Calculated properties

- Cs₂Ba(O₂)₂ [I4̄2d, #122]: r2SCAN ρ 4.79 g/cm³, atomization energy per atom 3.61 eV per atom
- LiMgScIrO6 [R3]: r2SCAN ρ 5.70 g/cm³, E_compound − E_competing phases 58 meV/atom, atomization energy per atom 5.30 eV per atom
- K₂V₂HCl₅ [Amm2, #38]: r2SCAN+U+rVV10 ρ 2.60 g/cm³, E_compound − E_competing phases 38 meV/atom
- K2Co3S4 [Ibam]: r2SCAN ρ 3.29 g/cm³, E_compound − E_competing phases -22 meV/atom, atomization energy per atom 3.92 eV per atom
- Sc₂Co₃Si [P6₃/mmc, #194], spin-restricted: r2SCAN ρ 6.14 g/cm³, atomization energy per atom 4.96 eV per atom, D(E_F) 0.72 per eV per atom
- BeFe₂Se₄ [I4̄, #82]: r2SCAN+rVV10 ρ 4.80 g/cm³, atomization energy per atom 3.96 eV per atom
- Sr₃MnRuO₇ [I4mm, #107]: r2SCAN ρ 5.81 g/cm³, E_compound − E_competing phases 9 meV/atom, atomization energy per atom 5.36 eV per atom, D(E_F) 0.14 per eV per atom
- Pb₃WO₆ [Pc, #7]: r2SCAN ρ 9.19 g/cm³, E_compound − E_competing phases 27 meV/atom, atomization energy per atom 5.07 eV per atom
- MgCuAs [R3]: r2SCAN ρ 4.80 g/cm³, E_compound − E_competing phases 105 meV/atom, atomization energy per atom 3.17 eV per atom
- MoAl₅ [P6₃22, #182]: r2SCAN ρ 4.22 g/cm³, E_compound − E_competing phases -15 meV/atom, atomization energy per atom 4.20 eV per atom, D(E_F) 0.16 per eV per atom; vs experiment: MoAl5 (phase not stated): density 3.981 g/cm³ (X-ray)
- Mn(PF₆)F [Imma, #74]: r2SCAN+U ρ 2.90 g/cm³, E_compound − E_competing phases 14 meV/atom
- USbS [P4/nmm]: r2SCAN ρ 8.77 g/cm³, E_compound − E_competing phases -49 meV/atom, atomization energy per atom 4.96 eV per atom, D(E_F) 0.50 per eV per atom
- MoN (molybdenum mononitride) [P6₃/mmc, #194]: r2SCAN ρ 9.14 g/cm³, atomization energy per atom 5.71 eV per atom, D(E_F) 0.34 per eV per atom; vs experiment: MoN (hexagonal): density 9.18 g/cm³ (theoretical (full) density)
- NdPdSb₂ [P4/nmm, #129]: r2SCAN+rVV10 ρ 8.34 g/cm³, E_compound − E_competing phases 8 meV/atom, D(E_F) 0.62 per eV per atom
- Ba2CrRuO6 [P-3m1]: r2SCAN ρ 6.69 g/cm³, E_compound − E_competing phases -24 meV/atom, atomization energy per atom 5.50 eV per atom
- CaPtP [Pmc21]: r2SCAN ρ 7.47 g/cm³, E_compound − E_competing phases -113 meV/atom, atomization energy per atom 5.01 eV per atom, D(E_F) 0.05 per eV per atom
- CsFeF4 [I41/a]: r2SCAN ρ 3.58 g/cm³, E_compound − E_competing phases 94 meV/atom, atomization energy per atom 4.22 eV per atom
- Ni6Ge2C [P-62m]: r2SCAN ρ 8.92 g/cm³, atomization energy per atom 4.89 eV per atom, D(E_F) 0.288 per eV per atom
- Na₃Mg₂PCl₄ [R3̄m, #166]: r2SCAN+rVV10 ρ 2.14 g/cm³, E_compound − E_competing phases 16 meV/atom, atomization energy per atom 3.39 eV per atom
- NiMoO₃ [P1̄, #2]: r2SCAN+U ρ 6.25 g/cm³, E_compound − E_competing phases 86 meV/atom
- Mn2CrI6 [C2/m]: r2SCAN+rVV10 ρ 5.12 g/cm³, E_compound − E_competing phases 4 meV/atom, atomization energy per atom 2.89 eV per atom
- Ba₂Y₂Sc₄O₁₁ [Amm2, #38]: PBE ρ 5.01 g/cm³, E_compound − E_competing phases 86 meV/atom, atomization energy per atom 6.60 eV per atom
- Mn₂VO₄ [Imma, #74]: r2SCAN+U ρ 4.77 g/cm³, E_compound − E_competing phases 9 meV/atom
- Ca₃ZnS₃Br₂ [P3m1, #156]: r2SCAN ρ 3.15 g/cm³, E_compound − E_competing phases 116 meV/atom, atomization energy per atom 4.11 eV per atom
- Li₂CuN [P6/mmm, #191]: r2SCAN ρ 3.54 g/cm³, E_compound − E_competing phases 35 meV/atom, atomization energy per atom 3.29 eV per atom, D(E_F) 0.04 per eV per atom
- LiV₄O₅ [Pm, #6]: r2SCAN+U ρ 5.05 g/cm³, D(E_F) 0.241 per eV per atom
- Th₂N₂Te [I4/mmm, #139]: PBE ρ 9.27 g/cm³, E_compound − E_competing phases -340 meV/atom, atomization energy per atom 6.92 eV per atom; vs experiment: density 9.44 g/cm³ ((Na0.25Bi0.75)2O2Cl type, X-ray density)
- ZrNi4Rh [F-43m]: PBEsol ρ 9.61 g/cm³, D(E_F) 1.29 per eV per atom
- Sr₄V₃O₁₀ [I4/mmm, #139]: r2SCAN ρ 5.37 g/cm³, atomization energy per atom 5.96 eV per atom
- Ba2HfTiO6 [Fm-3m]: r2SCAN ρ 7.29 g/cm³, E_compound − E_competing phases 5 meV/atom, atomization energy per atom 6.74 eV per atom
- CaAu₂ [Imma, #74]: PBE ρ 10.43 g/cm³, E_compound − E_competing phases -44 meV/atom, atomization energy per atom 3.39 eV per atom, D(E_F) 0.32 per eV per atom
- SbPS₄ (antimony thiophosphate) [I4₁, #80]: PBE ρ 2.41 g/cm³, E_compound − E_competing phases 95 meV/atom, atomization energy per atom 3.25 eV per atom